First-principles data

alpha-quartz SiO2 (space group P3221), Al on Si's site next to As on Si's site, charge -1, spin 1/2, about C1 symmetry, nucleus: O with 1 Si at 1.61 Å and 1 As at 1.84 Å, 1.84 Å from the atom with the most spin by HSE (remark: this charge is never the stable one) -> isotropic part of the ¹⁷O hyperfine tensor -135 MHz, uniaxial hyperfine constant b of the oxygen-17 nucleus (A∥ = a + 2b) -36.8 MHz, e²qQ/h for ¹⁷O -5.78 MHz, electric field gradient asymmetry parameter 0.66, Voronoi atomic spin population ρ 0.215 electrons, l = 0 projected spin population in the atom's PAW sphere 0.016 electrons
baddeleyite-type HfO2, complex of a hafnium monovacancy and hafnium-site silicon, charge -3, spin 1/2, about C1 symmetry, nucleus: O with 4 Hf at 2.13 to 2.24 Å, 2.75 Å from the atom with the most spin by r²SCAN on HSE06 geometries (remark: in a test radical the isotropic part was over 25% off the all-electron value) -> isotropic part of the ¹⁷O hyperfine tensor -4.09 MHz, uniaxial hyperfine constant b of the oxygen-17 nucleus (A∥ = a + 2b) -3.48 MHz